{"formula": "La2SnSe", "sg": "Cmcm", "xc": "r2SCAN+rVV10", "avg. Bader vol. (La) [Å3]": 25.1, "avg. Bader vol. (Sn) [Å3]": 35.7, "avg. Bader vol. (Se) [Å3]": 34.9}
{"formula": "Ti3MnCaSr3O12", "sg": "Pma2, No. 28", "xc": "r2SCAN+U", "avg. Bader vol. (Sr) [Å3]": 15.0, "avg. Bader vol. (Ca) [Å3]": 11.9, "avg. Bader vol. (Mn) [Å3]": 6.6, "avg. Bader vol. (Ti) [Å3]": 6.6, "avg. Bader vol. (O) [Å3]": 12.3}
{"formula": "Pb2Br3F", "sg": "C2/m, No. 12", "xc": "r2SCAN+rVV10", "avg. Bader vol. (Pb) [Å3]": 24.2, "avg. Bader vol. (Br) [Å3]": 37.1, "avg. Bader vol. (F) [Å3]": 16.2}
{"formula": "TiNiZn", "sg": "Cmcm", "xc": "r²SCAN", "avg. Bader vol. (Ti) [Å3]": 10.2, "avg. Bader vol. (Ni) [Å3]": 16.1, "avg. Bader vol. (Zn) [Å3]": 13.8}